According to r2SCAN+SOC, TaWSe3Te [P3m1] has an electronic DOS in a window of about ±0.4 eV centered on the Fermi energy of 0.376 states/eV per atom.
According to DFT-r2SCAN, a neutral Ta vacancy (site 2 of 2) in Ta5Nb3C8 [P4/mmm] (32-atom cell) has a mean outward displacement of first-shell atoms from the defect site of 0.027 Å and a max. displacement of host atoms of 0.077 Å.
At the DFT-PBEsol level, a N_O center (next to 1 Si) in HfTi2SiO8 [P2] (sublattice concentration 1/16) shows a theoretical E_gap (HOMO-LUMO) of 0.964 eV.
According to HISS, the (010) surface of KZrSe2F [P21/m] (3.8 Å film) has a theoretical Eg of 3.23 eV.